DFT results

crystal; space group; functional; result
rhombohedral Ba₆Ga₅O; R3̄c; DFT-r2SCAN; "abs(C_Q) for O 0.389 MHz; max. NQR freq. (O) 0.117 MHz"
LaRuAl5; P4/mmm; DFT-r2SCAN; "electric field gradient V_zz at La -1.84 ×10²¹ V/m²; quadrupole asymmetry parameter for lanthanum 0.00; abs(C_Q) for La 9.14 MHz; max. NQR freq. (La) 1.96 MHz; electric field gradient V_zz at Ru -2.09 ×10²¹ V/m²; quadrupole asymmetry parameter for ruthenium 0.00"
trigonal SrAlRuO₆; P312; DFT-r2SCAN; "3p orbital population per Al atom (occupied states) 0.6; normalized first moment of the occupied Al 3p projected density of states about the VBM -4.39 eV; 4d orbital population per Ru atom (occupied states) 5.2; normalized first moment of the occupied Ru 4d projected density of states about the VBM -5.54 eV; 2p orbital population per O atom (occupied states) 4.9; normalized first moment of the occupied O 2p projected density of states about the VBM -2.89 eV"
tetragonal Ba₂MnSbO₆; I4/mmm; r²SCAN+U; "K/G 1.54; compressional wave velocity 6.10 km s⁻¹; shear-wave speed c_s 3.60 km s⁻¹; average speed of sound 3.99 km s⁻¹; Debye temp. 499 K; amorphous limit of the lattice thermal conductivity 1.3 W m⁻¹ K⁻¹"
orthorhombic LaMgInSn; Pmmm; DFT-r2SCAN; "unscreened free-electron (Drude) plasma energy 5.35 eV; smallest eigenvalue of the unscreened plasma frequency tensor 5.09 eV; lowest volume plasmon energy E_p 12.37 eV; −ε′/ε″ (633 nm) 0.63; absorptance averaged over the solar spectrum in the opaque limit 33 %; visible transmittance T_vis at a film thickness of 10 nm 25 %"
cubic YbCu₃Fe₄O₁₂; Im3̄; r²SCAN+U; "electric field gradient V_zz at O 8.32 ×10²¹ V/m²; quadrupole asymmetry parameter for oxygen 0.98; abs(C_Q) for O 5.15 MHz; max. NQR freq. (O) 1.37 MHz"
orthorhombic LuScS₂Cl₂; Pmm2; r²SCAN with spin–orbit coupling; "spin splitting of the valence band 0.00 meV; valence-band spin-splitting coefficient α 0.06 eV Å; spin splitting Δ_CB 9 meV"
hexagonal Hf₂MnAl₃; P6₃/mmc; DFT-r2SCAN; B_0 121 GPa
rocksalt HgPo; -; r²SCAN+rVV10; B_0 54 GPa
orthorhombic La₆MgAg₅; Immm; DFT-r2SCAN; "elastic constant C44 20.5 GPa; elastic constant C55 10.5 GPa; elastic constant C66 25.4 GPa"
Ir2FeAl; P4/mmm; DFT-r2SCAN; volume per atom 13 Å³ per atom
HfVRhAl; F-43m; DFT-r2SCAN; mean V spin magnetic moment including the spin polarization it induces 3 Bohr magnetons
orthorhombic Na₂GeSiS₄; Pmn2₁; DFT-r2SCAN; "density-of-states mass of conduction electrons 0.82 m₀; effective conduction band density of states (300 K) 1.9e+19 per cm³; CB1–CB2 separation 0.00 eV; hole effective mass 0.67 m₀; valence band DOS mass 2.9 m₀; N_v at 300 K 1.3e+20 per cm³"
BaMg2NiGa; P4/mmm; DFT-r2SCAN; "Ni–Ga nearest-neighbor distance 2.36 Å; Mg–Ni nearest-neighbor distance 2.50 Å; Ba–Mg nearest-neighbor distance 3.44 Å"
IrAl6Ge2; P-62m; DFT-r2SCAN; N(E_F) with SOC 0.17 per eV per atom
orthorhombic Fe₂PdAl₂B₂; Cmmm; DFT-r2SCAN; ΔH_f -0.5 eV per atom
hexagonal Hf₄ZnC₂As; P6̄m2; DFT-r2SCAN; "electric field gradient V_zz at As -3.51 ×10²¹ V/m²; quadrupole asymmetry parameter for arsenic 0.00; abs(C_Q) for As 26.4 MHz; max. NQR freq. (As) 13.2 MHz"
orthorhombic KYPaS₄; Imma; DFT-HSE06; calculated minimum direct band gap 1.87 eV
monoclinic Ca₂La₂MgTi₃O₁₂; P2₁/c; DFT-r2SCAN; "abs(C_Q) for La 55.5 MHz; max. NQR freq. (La) 10.8 MHz; electric field gradient V_zz at Mg 2.70 ×10²¹ V/m²; quadrupole asymmetry parameter for magnesium 0.10; abs(C_Q) for Mg 13.0 MHz; max. NQR freq. (Mg) 3.89 MHz"
Sr4Cu3Mn2O4S4; Ibam; DFT-r2SCAN; "shear modulus μ 55.6 GPa; Young's modulus 139 GPa; negative ratio of transverse to axial strain 0.25; crystallographic density D_x 5.11 g/cc; hydrostatic bulk modulus 88.4 GPa; universal elastic anisotropy index 0.40"
AgZn4Al; C2/c; DFT-r2SCAN; ΔH_f 0.0 eV per atom
rhombohedral YNi₄ZnAl₂; R3̄m; DFT-r2SCAN; "colour parameter L* 82; CIELAB a* 0.00; yellowness (b*) 7; CIE 1976 a,b chroma 7"
monoclinic Fr₂Pb₃O₆; C2/m; r²SCAN shifted to the HSE06 gap; "refractive index at 589 nm for light polarized nearly perpendicular to the ab plane 2.27; n_b(589 nm) 3.28; n (λ = 589 nm, E at 4° to a) 3.49"
monoclinic Cs₈ZrMo₆O₂₄; C2/m; DFT-r2SCAN; "2p orbital population per O atom (occupied states) 4.8; normalized first moment of the occupied O 2p projected density of states about the VBM -1.56 eV"
NiPd2Zn3; P4/mmm; DFT-r2SCAN; "shear modulus μ 54.9 GPa; Young's modulus 148 GPa; negative ratio of transverse to axial strain 0.35; crystallographic density D_x 9.84 g/cc; hydrostatic bulk modulus 164 GPa; universal elastic anisotropy index 2.7"
monoclinic CdSb₂Se₄; C2/m; r²SCAN+rVV10; "electric field gradient V_zz at Cd 1.20 ×10²¹ V/m²; quadrupole asymmetry parameter for cadmium 0.23; electric field gradient V_zz at Sb -10.7 ×10²¹ V/m²; quadrupole asymmetry parameter for antimony 0.09; abs(C_Q) for Sb 141 MHz; max. NQR freq. (Sb) 42.1 MHz"
Mg2AgAu9; P4/mmm; DFT-r2SCAN; "colour parameter L* 85; CIELAB a* 10; yellowness (b*) 15; CIE 1976 a,b chroma 18"
monoclinic SrCa₅Br₁₂; C2/m; r²SCAN+rVV10; "4p orbital population per Br atom (occupied states) 5.7; normalized first moment of the occupied Br 4p projected density of states about the VBM -1.30 eV"
orthorhombic YRhPtAu; Pmmm; DFT-r2SCAN; "colour parameter L* 79; CIELAB a* -2; yellowness (b*) 1; CIE 1976 a,b chroma 2"
Sr10Si6F; I-42m; DFT-r2SCAN; net spin moment 0.0 μ_B/atom
Zr2GaSi; Amm2; DFT-r2SCAN; B_0 135 GPa
Pu(SO4)(TeO3); P21/c; r²SCAN+rVV10 shifted to the HSE06 gap; "RI at 589 nm (almost normal to the bc plane) 1.96; n_b(589 nm) 2.02; refractive index at 7° from [001] at a wavelength of 589 nm 2.13"